First-principles data

* Hf3VRu8Ge4 (Pm-3m): PBEsol largest atomic moment 0.93 μB, magnetisation 0.05 T, size of the spin polarisation at Fermi level 78 %, lead of parallel spins over the best other order 15 meV per magnetic atom
* Sc2GaTiO5 (P21/m, #11): r²SCAN+U largest atomic moment 0.60 μB, magnetisation 0.00 T, lead of parallel spins over the best other order -106 meV per magnetic atom
* Fe9Si (P4/mmm): r2SCAN (remark: the magnetic order is undecided) largest atomic moment 2.82 μB, magnetisation 2.29 T, size of the spin polarisation at Fermi level 42 %, lead of parallel spins over the best other order 0.0 meV per magnetic atom
* NdFeSi (P4/nmm): r2SCAN (remark: 4f moments left out) largest atomic moment 2.43 μB, magnetisation 0.00 T, size of the spin polarisation at Fermi level 0.00 %, lead of parallel spins over the best other order -121 meV per magnetic atom; vs experiment: saturation moment per atom = 0.467 μB (PbFCl type)
* NiV2O5 (P-1, #2): r²SCAN+U (remark: the magnetic order is undecided) largest atomic moment 1.67 μB, magnetisation 0.26 T, lead of parallel spins over the best other order -2 meV per magnetic atom
* nickel monocarbide (P-3m1, #164): r²SCAN+rVV10 (remark: the magnetic order is undecided) largest atomic moment 0.87 μB, magnetisation 0.46 T, size of the spin polarisation at Fermi level 72 %, lead of parallel spins over the best other order 0.0 meV per magnetic atom
* Cu2Ni3S4 (P-3m1): r²SCAN+rVV10 largest atomic moment 1.30 μB, magnetisation 0.00 T
* PtV2Te3 (C2/m, #12): r²SCAN+rVV10 largest atomic moment 1.52 μB, magnetisation 0.00 T, size of the spin polarisation at Fermi level 37 %, lead of parallel spins over the best other order -173 meV per magnetic atom